Pnma Ca3SiO(100) on Fd-3m Ge(110) by r2SCAN+rVV10 → work of interfacial separation 1.80 J m⁻², minimum distance across the interface d_min 2.27 Å, interface dipole barrier -2.32 eV
spinel ZnRh₂O₄(111) with an orthorhombic Ag₃Sn(100) overlayer by r2SCAN+rVV10 with HSE06 band edges (remark: this method failed a lab check: a barrier's change between two metals on one substrate) → n-SBH 1.57 eV, p-SBH 1.36 eV
tetragonal CuGaSe₂(110) on a tetragonal CuInS₂(110) substrate by r2SCAN+rVV10 with HSE06 band edges → valence band discontinuity ΔEv (positive if higher in CuGaSe₂) 0.249 eV, conduction band discontinuity ΔEc (positive if higher in CuGaSe₂) 0.425 eV
hexagonal Nb₂AlC(10-10)/rock-salt LiF(100) interface by r2SCAN+rVV10 (remark: this method failed a lab check: work of separation) → work of interfacial separation 0.278 J m⁻²
R-3 ZnTiO3(10-14) on I-42d CuGaS2(110) by r2SCAN+rVV10 with HSE06 band edges → valence band discontinuity ΔEv (positive if higher in ZnTiO₃) -2.77 eV, conduction band discontinuity ΔEc (positive if higher in ZnTiO₃) -0.192 eV
Cd(0001) on top of NaCl(110) (rock salt structure) by r2SCAN+rVV10 (remark: this method failed a lab check: a work of adhesion's change between two substrates) → work of separation (WoS) 0.320 J m⁻², W_adh (upper limit 2 × metal surface energy) 0.324 J m⁻², equilibrium contact angle 107 deg
cubic ScSe(100)/rhombohedral CsICl₂(11-20) interface by r2SCAN+rVV10 (remark: this method failed a lab check: work of separation) → work of interfacial separation 2.10 J m⁻²
hexagonal TaSi₂(0001)/tetragonal LaCuOS(102) interface, fit 3 by r2SCAN+rVV10 (remark: this method failed a lab check: work of separation) → work of interfacial separation 1.64 J m⁻²